Computed values

Nd3Si2S8Br (space group C2/c), (110) surface, ending in half a plane of Br over Nd, from the bulk band edges by r2SCAN meta-GGA (remark: 4f levels left out) -> EA 3.42 eV
sapphire (Al2O3), complex formed by a Zr-for-Al substitution and a C-for-Al substitution by r2SCAN meta-GGA (remark: C_Al–Zr_Al(-3) has rearranged away from the named sites; the host may rearrange around C_Al–Zr_Al(-3); the host may rearrange around C_Al(-3)) -> pair binding energy for C_Al^{3-} + Zr_Al^{0} ⇌ (C_Al-Zr_Al)^{3-} (positive means attraction) 2.94 eV
orthorhombic AlAuNd (space group Pnma), (1 0 0) surface plane, terminated by Nd over Al by r2SCAN meta-GGA -> change in distance of the outermost Nd atoms from the slab midplane on relaxation -0.28 Å
C2H10N2O6P2Zn2 (space group P21/c), P vacancy, in equilibrium with the phases into which the crystal would decompose by r2SCAN+rVV10 with HSE06 band edges -> defect formation energy at the valence band maximum (q = +3) 7.15 eV, defect formation energy at the valence band maximum (q = +2) 6.26 eV, defect formation energy at the valence band maximum (q = +1) 6.97 eV, defect formation energy at the valence band maximum (q = 0) 8.01 eV, defect formation energy at the valence band maximum (q = -1) 10.82 eV, defect formation energy at the valence band maximum (q = -2) 14.61 eV
monoclinic Y6CN2 (space group C2/m), neutral C monovacancy, C-rich conditions by r2SCAN+rVV10 -> defect formation energy 1.69 eV
hexagonal PbHgSr (space group P6_3mc), neutral Pb monovacancy, Pb-rich conditions by r2SCAN meta-GGA -> E_f (unrelaxed) 1.40 eV
monoclinic Cr2Hf2C3 (space group C2/m), (1 0 0) surface plane, terminated by C over Hf and, on the other side, terminated by Hf over Cr by r2SCAN meta-GGA -> averaged surface energy E_surf 3.02 J/m², mean tensile surface stress τ (in-plane average) -0.5 N/m
hexagonal La2O3, complex formed by a La monovacancy and a Zr-for-La substitution by HSE06 hybrid DFT (remark: the host may rearrange around Zr_La–v_La(-4); Zr_La–v_La(-4) may not be converged) -> net magnetic moment of the defect with charge -4 0 μ_B
monoclinic HfAs8O18 (space group C2/c), N-for-O substitution, Wyck. 8f, x/a = 0.05, y/b = 0.46, z/c = 0.15 by r2SCAN with HSE06 band edges -> zero-phonon line for electron capture in charge state 0 3.48 eV, reorganization energy for electron capture by the q = 0 defect 1.48 eV, avg. phonon energy (e⁻ capture at q = 0) 53 meV, Huang–Rhys factor (lower bound) for electron capture in the 0 charge state 28.1, classical energy barrier to non-radiative electron capture by the defect in charge state 0 0.67 eV, PL peak position for radiative electron capture by the 0 charge state 2.00 eV
ZrTa4Nb5 (space group P4/mmm), (101) surface, ending in TaNb over TaNb and ZrNb by r2SCAN meta-GGA -> surface energy σ 2.36 J/m²
rhombohedral ZnLaAsO (space group R-3m), (10-11) surface plane, terminated by Zn over As and O by r2SCAN meta-GGA -> surface energy σ 0.92 J/m²
Gd2Si2O7 (space group P21/c), neutral Gd vacancy, site 4e at 0.03 0.11 0.36, Gd-rich by r2SCAN meta-GGA -> defect formation energy 13.87 eV
trigonal Mn2CaAs2 (space group P-3m1) by r2SCAN meta-GGA -> magnetic moment per atom 0.00 μB/atom
Mg0.357Zn0.643V2O6 (space group C2/m), random-alloy phase by r2SCAN meta-GGA -> enthalpy of mixing 0.3 meV/atom, enthalpic interaction parameter 0.012 eV per shared site, calculated density 4.11 g cm⁻³, volume expansion relative to Vegard's rule 0.0 %
tetragonal Zn2HgMg2Se5 (space group I-4m2), (1 0 0) surface plane, terminated by Zn2HgMg2Se5 over Zn2HgMg2Se5, from the bulk band edges by HSE06 hybrid DFT -> EA 4.16 eV
trigonal SnGaBaH (space group P3m1), B-for-Sn substitution, atomic chemical potentials pinned by the products of host decomposition by r2SCAN with HSE06 band edges -> defect formation energy at the valence band maximum (q = +1) 3.19 eV, defect formation energy at the valence band maximum (q = 0) 2.60 eV, defect formation energy at the valence band maximum (q = -1) 2.83 eV